DFT results

At the DFT-r2SCAN level, antifluorite dipotassium oxide shows a calculated energy gap of 2.24 eV.
According to AM05, Ga2BAs3 (P3m1) (at 1.5 gigapascals) has a calculated energy gap of 0.32 eV.
According to SCAN, tetragonal CrB (I41/amd) has a calculated energy gap of 0.00 eV. As measured, CrB (orthorhombic, Bf type, Cmcm) has a band gap of 0 eV (metallic, no gap).
According to DFT-PBE, HfZrO4 (P21/c) (-1.5% biaxial strain in the (001) plane) has a calculated energy gap of 3.77 eV.
At the DFT-PBE level, LaCeNiO4 (I4mm) (+3% biaxial strain parallel to (001), zero out-of-plane strain) shows a calculated energy gap of 0.00 eV.
At the GW (G0W0@PBEsol) level, CaSc2Si2 (P4mm) shows a calculated energy gap of 0.66 eV.
At the DFT-PBE level, Mg2GeSiN4 (Pc) (+2.4% uniaxial strain along [100]) shows a calculated energy gap of 3.43 eV.
At the DFT-HSE06 level, thorium titanate (C2/c) (uniaxial [010] strain of +0.5%) shows a calculated energy gap of 4.91 eV.
At the DFT-PBE level, NbMoO5 (Amm2) ((001) biaxial strain, ε = -1.5%) shows a calculated energy gap of 0.00 eV.
At the DFT-PBEsol level, Ti2HfCN2 (I4/mmm) (-3% uniaxial strain along [001]) shows a calculated energy gap of 0.00 eV.
According to HSE06@PBE, a nanosheet of germanium telluride (ε_biax = +2% in plane) has a calculated energy gap of 1.34 eV.
At the r²SCAN+D3(BJ) level, In3Ga3AlAs7 (R3m) (using the In3Ga3AlSb7 cell parameters) shows a calculated energy gap of 0.00 eV.